Calculated properties

A Ga atom (bonded to 5 O; to 4 O without the defect; 2.87 Å from the defect) at interstitial H (charge -1; as H on metal; nearest metals Zn at 1.6 Å, Ga at 1.9 Å, Ga at 2.9 Å, Ga at 2.9 Å and Ga at 3.0 Å) in gallium zinc oxide (amorphous, 2 Ga per 1 Zn) was studied in r²SCAN (remark: such values missed their lab check; a learned potential made the glass; usually not the lowest form at this charge), where its C_Q (e²qQ/h) of ⁷¹Ga equals 11.5 MHz and its asymmetry parameter η of the electric field gradient tensor equals 0.81.
A Ga atom (neighbours O at 1.87, 1.88, 2.00 and 2.08 Å; H at 1.77 Å; nearest metal Ga at 2.87 Å; 1.77 Å from the defect) at an O vacancy holding two H (charge +2; as one H on metal and a hydroxyl; the missing O was bonded to 3 Ga; nearest metals Ga at 1.8 Å, Ga at 1.8 Å, Ga at 2.3 Å, Ga at 2.9 Å and Ga at 3.3 Å) in Ga2O3 with an amorphous structure was studied in LAK on r2SCAN geometries (remark: such values missed their lab check; a learned potential made the glass), where its C_Q (e²qQ/h) of ⁷¹Ga equals -14.9 MHz and its asymmetry parameter η of the electric field gradient tensor equals 0.73.
A Ga atom (neighbours O at 1.84, 1.87 and 1.87 Å; H at 1.54 Å; nearest metal Ga at 3.13 Å; 1.54 Å from the defect) at an O vacancy holding two H (charge 0; as two H on metals; the missing O was bonded to 1 In and 2 Ga; nearest metals Ga at 2.0 Å, In at 2.0 Å, Ga at 2.4 Å, Ga at 3.0 Å and Ga at 3.2 Å) in amorphous In-Ga oxide (In:Ga = 1:5) was studied in HSE06 on r2SCAN geometries (remark: such values missed their lab check; a learned potential made the glass), where its C_Q (e²qQ/h) of ⁷¹Ga equals -24.9 MHz and its asymmetry parameter η of the electric field gradient tensor equals 0.48.
Within HSE06 on r2SCAN geometries, a Ga atom (bonded to 4 O; 3.70 Å from the defect) at an O vacancy holding one H (charge -1; as H on metal; the missing O was bonded to 2 Ga and 1 Zn; nearest metals Ga at 1.4 Å, Ga at 1.8 Å, Zn at 2.8 Å, Ga at 3.2 Å and Ga at 3.3 Å) in gallium zinc oxide (amorphous, 5 Ga per 1 Zn) (remark: such values missed their lab check; a learned potential made the glass; metals trap two of the electrons) is found to have a C_Q (e²qQ/h) of ⁷¹Ga of 26.0 MHz.
A Ga atom (bonded to 5 O; 3.98 Å from the defect) at an O vacancy (charge +2; the missing O was bonded to 4 In; nearest metals In at 2.2 Å, In at 2.3 Å, In at 2.3 Å, In at 2.5 Å and In at 3.6 Å) in indium gallium oxide (amorphous, 2 In per 1 Ga) was studied in LAK on r2SCAN geometries (remark: such values missed their lab check; a learned potential made the glass), where its C_Q (e²qQ/h) of ⁷¹Ga equals 9.6 MHz.
A Ga atom (bonded to 5 O at 1.86 to 2.04 Å) in indium gallium oxide (amorphous, 3 In per 1 Ga) (pristine, quenched model 5) was studied in r²SCAN (remark: such values missed their lab check; a learned potential made the glass), where its C_Q (e²qQ/h) of ⁷¹Ga equals 7.7 MHz and its asymmetry parameter η of the electric field gradient tensor equals 0.52.
Within LAK on r2SCAN geometries, a Ga atom (neighbours O at 1.80, 1.83 and 1.93 Å; H at 1.62 Å; nearest metal Ga at 3.08 Å; 1.62 Å from the defect) at an O vacancy holding one H (charge +1; as H on metal; the missing O was bonded to 1 In, 2 Ga and 1 Zn; nearest metals Ga at 1.8 Å, Zn at 2.1 Å, Ga at 2.3 Å, In at 2.4 Å and Ga at 3.5 Å) in amorphous oxide with a metal composition of In:Ga:Zn = 1:4:1 (remark: such values missed their lab check; a learned potential made the glass) is found to have a C_Q (e²qQ/h) of ⁷¹Ga of 18.3 MHz and an asymmetry parameter η of the electric field gradient tensor of 0.72.
Within r²SCAN, a Ga atom (with a share of the trapped electrons; neighbours O at 1.94, 1.94 and 1.96 Å; nearest metal Zn at 2.41 Å; 3.87 Å from the defect) at interstitial H (charge -1; as a hydroxyl; nearest metals Zn at 2.4 Å, Ga at 2.5 Å, Ga at 2.6 Å, Zn at 2.6 Å and Ga at 2.9 Å) in gallium zinc oxide (amorphous, 1 Ga per 1 Zn) (remark: such values missed their lab check; a learned potential made the glass; metals trap two of the electrons) is found to have a C_Q (e²qQ/h) of ⁷¹Ga of -25.2 MHz and an asymmetry parameter η of the electric field gradient tensor of 0.72.